DFT (r2SCAN) gives GdAuOS [#17] a Neel temperature of 4.5 K, a mean field temperature of 15 K, a Curie Weiss temperature of -25 K, a magnon bandwidth of 1.2 meV and a fastest magnon speed of 0.32 km/s.
DFT (r2SCAN) gives LaY3P4 [#65] an interband ε2 (3 eV) of 8.9 and an interband ε2 (5 eV) of 8.9.
DFT (r2SCAN) gives Sc4Nb2Si3C3 [C2/c] an electrons per atom (filled shells, Sc 3d) of 1.8, a band centre from the Fermi level (filled shells, Sc 3d) of -2.40 eV, an electrons per atom (filled shells, Nb 4d) of 4.1, an electrons per atom (filled shells, Si 3p) of 3.0, a band centre from the Fermi level (filled shells, Si 3p) of -2.94 eV and an electrons per atom (filled shells, C 2p) of 3.3.
r²SCAN + SOC gives CsVO(SO4)2 [#14] a valence spin splitting of 0.00 meV, a valence spin splitting coefficient α of 0.00 eV Å, a conduction spin splitting of 0.00 meV and a conduction spin splitting coefficient α of 0.00 eV Å.
r²SCAN + SOC predicts that ZrSnO4 [#15] has a r2SCAN gap with the coupling of 4.04 eV.
DFT (r2SCAN) gives LaPtZn2 [#63] an absorption of a small sphere in water (400 to 700 nm) of 16 μm²/μm³ and an absorption of a small sphere in water (700 to 1350 nm) of 6.3 μm²/μm³.
DFT (r2SCAN) predicts that Au6Zn5 [#71] has an absorption of a small sphere in water (400 to 700 nm) of 17 μm²/μm³ and an absorption of a small sphere in water (700 to 1350 nm) of 1.3 μm²/μm³.
r²SCAN+rVV10 predicts that K3NaPa2Se6 [#12] has a net magnetic moment of 0.00 μB/atom.
DFT (r2SCAN) gives TmCo2Ge2 [#139] a permittivity at 633 nm (ε1) of -0.12 and a permittivity at 633 nm (ε2) of 14.
r²SCAN+rVV10 predicts that Cs2KSn2Cl7 [#139] has a hole mass (in the ab plane) of 0.17 m_e.
r²SCAN+U gives NaCuPO4 [#19] an electrons per atom (filled shells, Cu 3d) of 9.2, a band centre from the valence band top (filled shells, Cu 3d) of -3.23 eV, an electrons per atom (filled shells, P 3p) of 1.1, a band centre from the valence band top (filled shells, P 3p) of -5.19 eV, an electrons per atom (filled shells, O 2p) of 5.1 and a band centre from the valence band top (filled shells, O 2p) of -3.00 eV.
DFT (r2SCAN) predicts that LaMg9Al2 [#141] has an interband ε2 (3 eV) of 10 and an interband ε2 (5 eV) of 1.8.